Computed values

a-SiO2, surface OH number density = 4.1 per nm², etch step (*O)2SiF2 + HF(g) → (*O)SiF3 + *OH (HF breaking the Si-O back bond, with a neighbouring group of the surface as the proton's relay; once the site has reacted with 1 HF), initial Si site coordination: 2 F at 1.57/1.57 Å + 2 O at 1.61/1.61 Å, A_cell = 1.45 nm² by HSE06-D3(BJ)//r2SCAN+rVV10 (remark: r2SCAN+rVV10 missed its lab check on barriers; a higher saddle may lie on the way; one patch of a glass that a learned potential made; one site of one small amorphous model; the surface is metastable, as it has a lower form) => activation barrier (from the adsorbed state) 1.88 eV, transition-state energy (relative to the separated reactants) 1.15 eV, reverse barrier 1.64 eV
clean (100) surface of TiN, reaction imidazole → N2C3H3* + H* (by N-H scission, with the H going to the surface's N), 1.16 nm² of surface per supercell by rev-vdW-DF2//r2SCAN+rVV10 (remark: r2SCAN+rVV10 missed its lab check on barriers; its electronic state is in doubt) => activation barrier (from the adsorbed state) 0.93 eV
(2×1)-reconstructed Si(100) carrying one Cl on every dimer atom, etch step (*Si)2(*SiCl)SiCl + Cl(g) → (*Si)2SiCl2 + *SiCl• (Cl• breaking the Si-Si dimer bond), periodic surface cell, 1.18 nm² in area by r2SCAN+rVV10 (remark: this method missed its lab check on barriers; no saddle was found; semilocal DFT tends to lower or remove radicals' barriers) => activation barrier (from the start of the path) 0.00 eV
hydroxylated α-Al2O3(0001), with 15.3 bridging OH per nm², reaction O-SiMe2(NMe2)* + H2O → O-SiMe2(OH)* + HNMe2 (co-reactant's ligand exchange; following O-H* + SiMe2(NMe2)2 → O-SiMe2(NMe2)* + HNMe2; the grafted Si is bonded to one O of the surface), 1.37 nm² cell by RPBE//r2SCAN+rVV10 (remark: r2SCAN+rVV10 missed its lab check on barriers) => activation barrier (from the adsorbed state) 1.80 eV, transition-state energy (relative to the separated reactants) 1.56 eV, reverse barrier (from the adsorbed products) 2.19 eV
(OH + H)/GaN(10-10) (1 OH per top Ga site, 1 H per top N site), etch step *Ga + *OH + HCl(g) → *Ga-Cl + H2O(g) (HCl turning OH into H2O), simulation box with 0.99 nm² in-plane area by rev-vdW-DF2//r2SCAN+rVV10 (remark: not checked against measurements; a higher saddle may lie on the way; the saddle covers only a later part of the step) => activation barrier (from the start of the path) 0.23 eV, transition-state energy (relative to the separated reactants) -0.59 eV, overall barrier (largest rise from any state to a later one, desorption included) 0.54 eV
AlN(10-10), with one NH2 on each top Al and one H on each top N, reaction N-AlMeCl* + H → N-AlCl(CH2)* + H2 (hydrogen abstraction by a radical; following N-H* + AlMe2Cl → N-AlMeCl* + CH4; the grafted Al is bonded to one N and one NH2 of the surface), 0.93 nm² cell by r2SCAN+rVV10 (remark: not checked against measurements) => activation barrier (from the adsorbed state) 0.26 eV, transition-state energy (relative to the separated reactants) 0.07 eV, reverse barrier (from the adsorbed products) 0.40 eV, overall barrier (largest rise from any state to a later one, desorption included) 0.26 eV
2×1-reconstructed clean Si(001), reaction SiH3CH3(g) → SiH2CH3* + H* (dissociative adsorption) at neighbouring atoms of two dimers in one row (bare Ge and bare Ge), slab model with a 2.36 nm² lateral cell by HSE06-D3(BJ)//r2SCAN+rVV10 (remark: r2SCAN+rVV10 missed its lab check on barriers; a state with two lone dangling bonds may have a lower, spin-polarized form) => activation barrier (from the adsorbed state) 0.67 eV, transition-state energy (relative to the separated reactants) 0.06 eV, reverse barrier 1.75 eV, overall barrier (largest rise from any state to a later one) 0.67 eV
F/NH-terminated β-Si3N4(0001) (6.0 F/nm², 6.0 NH/nm²), ligand transfer F* + Si(CH3)4 → CH3* + SiF(CH3)3, which hands CH3 to a top Si atom (originally bonded to 3 N and 1 F), periodic surface cell, 1.50 nm² in area by RPBE//r2SCAN+rVV10 (remark: r2SCAN+rVV10 missed its lab check on barriers; a lower path may exist) => activation barrier (from the adsorbed state) 3.91 eV, transition-state energy (relative to the separated reactants) 4.18 eV, reverse barrier (from the adsorbed products) 3.74 eV, overall barrier (largest rise from any state to a later one, desorption included) 4.18 eV
clean m-ZrO2(-111), ligand transfer O* + SO2Cl2 → O-SO2Cl* + Cl*, which hands Cl to a top Zr atom (originally bonded to 6 O), periodic surface cell, 1.33 nm² in area by r2SCAN+rVV10 (remark: not checked against measurements) => activation barrier (from the adsorbed state) 0.56 eV, transition-state energy (relative to the separated reactants) -0.39 eV, reverse barrier 3.07 eV, overall barrier (largest rise from any state to a later one) 0.56 eV
Cu2O(100) with 5.6 bridging OH per nm² (a model of copper's native oxide), reaction O-H* + MoCl5 → O-MoCl4* + HCl at a full inhibitor layer of aniline (bound by aniline + OH* → C6H6N* + H2O; 4.2 per nm²), 1.43 nm² cell by optB88-vdW//r2SCAN+rVV10 (remark: not checked against measurements; the adsorbed precursor is ionized, so this holds only at about one per cell) => activation barrier (from the adsorbed state) 2.38 eV
clean cobalt (0001) surface, reaction C6H6N* + H2O → aniline + OH* at a full inhibitor layer of aniline (bound by aniline → C6H6N* + ½ H2; 2.0 per nm²), 1.47 nm² of surface per supercell by r2SCAN+rVV10 (remark: this method missed its lab check on layers' densities and losses; an unconfirmed saddle; includes a rearrangement of the surface; the reference surface isn't in its lowest form; the saddle covers only part of the step; the top comes before the co-reactant splits) => activation barrier (from the adsorbed state) 0.42 eV
clean (110) surface of NiAl, reaction [C6H6N]* + Hf(NMe2)4 → NMe2* + [C6H6N]Hf(NMe2)3 (Hf(NMe2)4 = tetrakis(dimethylamido)hafnium) at a full inhibitor layer of aniline (bound by aniline → C6H6N* + ½ H2; 4.3 per nm²), less one molecule per cell,, 0.92 nm² of surface per supercell by rev-vdW-DF2//r2SCAN+rVV10 (remark: not checked against measurements; crowded by its periodic images; from a constrained structure, not a true saddle) => activation barrier (from the adsorbed state) 2.06 eV